First-principles data

trigonal GaAl₂P₃ in P3m1 | DFT (LDA) (remark: without LO-TO splitting) | highest zone-center phonon 448 cm-1
rhombohedral YAlO₃ (yttrium orthoaluminate) in R3̄c | DFT-PBEsol | electron effective mass 1.06 m_e
tetragonal InBN₂ in P4̄m2, +1% strain applied along the [110] axis | DFT-PBE | calculated band gap 0.7 eV
orthorhombic AlGa₂P₂As in Imm2 | PET-OMAD-S (machine-learned potential) | lowest optical phonon at the zone centre (negative if imaginary) 88.10 cm⁻¹
trigonal PbSi₇C₈ in P3m1 | GFN1-xTB (tight binding) (remark: without LO-TO splitting) | highest zone-center phonon 876 cm-1
monoclinic Bi₄S₃Te₃ in P2/m | PBE+D3(BJ) | bulk modulus 35 GPa
orthorhombic SnGeSc₄Te₈ in C222, (001)-plane biaxial strain: +1% | DFT-PBE | energy relative to the unstrained cell 1.423 meV/atom | mean in-plane stress, positive in tension 0.787 GPa
monoclinic Sn₄Ge₂Se₃Te₃ in P2/m, pressure: 4 GPa | rVV10 | volume 28 Å³/atom
orthorhombic SrHgPI in Pmm2 | PBE+D3(BJ) | volume 33 Å³/atom
AuNi2Sn in P-6m2 | PW91 | density of states within about 0.2 eV of the Fermi level 0.573 states/eV per atom | mean Fermi velocity 4.321 10⁵ m/s
rhombohedral KLiTa₂O₆ in R3m | SevenNet-0 (machine-learned potential) | volume 16 Å³/atom
tetragonal Ga₃NAs₂ in I4̄m2 | PBE+D3(BJ) (remark: without LO-TO splitting) | highest zone-center phonon 439 cm-1
tetragonal Ba₃Pb₂ in P4₃2₁2 | PBE+D3(BJ) | volume 42 Å³/atom
monoclinic PdPtGeSi in Pm, pressure: 10 GPa | DFT (LDA) | density of states at the Fermi level 0.240 states/eV per atom
trigonal ZrSi₅Ge₆ in P3m1 | SCAN (remark: doubtful: it includes the strain energy of another functional's geometry) | formation energy 0.1 eV/atom
MgZn3O4 in Cm, +1% uniaxial strain along [001] | DFT-PBEsol | lattice constant a 11.80 Å | lattice constant b 3.242 Å | lattice constant c 5.665 Å | density 4.967 g/cm³ | mean distance to the nearest neighbour 1.971 Å | shortest distance from Mg to its first shell of neighbours 1.961 Å